{"formula": "wurtzite GaN", "sg": "P6_3mc, #186", "case": "Ca_{Ga}–Si_{Ga} center, charge +1, spin 1/2, about C1 symmetry, nucleus: Ca with 4 N at 2.20 to 2.26 Å, part of the defect, 2.26 Å from the atom with the most spin", "xc": "PBEsol on HSE06 geometries", "remark": "the isotropic part lacks core polarization", "a_iso for calcium-43 [MHz]": 2.22, "anisotropic ⁴³Ca hyperfine constant b (A∥ = a + 2b) [MHz]": -4.56}
{"formula": "β-Ga2O3", "case": "Ca_{Ga}–Sn_{Ga} center, charge +1, spin 1/2, on the Ga site with 6 O at a mean 2.00 Å and the Ga site with 6 O at a mean 2.00 Å, about C1 symmetry, nucleus: Ca with 6 O at 2.12 to 2.32 Å, part of the defect, 2.3 Å from the atom with the most spin", "xc": "DD-PBE0 on HSE06 geometries", "remark": "the isotropic part lacks core polarization", "a_iso for calcium-43 [MHz]": 2.04, "anisotropic ⁴³Ca hyperfine constant b (A∥ = a + 2b) [MHz]": -0.54}
{"formula": "alpha-Al2O3", "sg": "R-3c", "case": "C on O's site next to Ca on Al's site, charge 0, spin 1/2, about C1 symmetry, nucleus: Ca with 5 O at 2.10 to 2.48 Å and 1 C at 2.31 Å, part of the defect, 2.31 Å from the atom with the most spin", "xc": "r²SCAN on HSE06 geometries", "remark": "this charge is never the stable one; the isotropic part lacks core polarization", "a_iso for calcium-43 [MHz]": 4.16, "anisotropic ⁴³Ca hyperfine constant b (A∥ = a + 2b) [MHz]": -0.94}
{"formula": "wurtzite AlN", "case": "B_{Al}–Ca_{Al} center, charge 0, spin 1/2, about Cs symmetry, nucleus: Ca with 4 N at 2.19 to 2.26 Å, part of the defect, 3.0 Å from the atom with the most spin", "xc": "r²SCAN on HSE06 geometries", "remark": "the isotropic part lacks core polarization", "a_iso for calcium-43 [MHz]": 0.34, "anisotropic ⁴³Ca hyperfine constant b (A∥ = a + 2b) [MHz]": -0.27}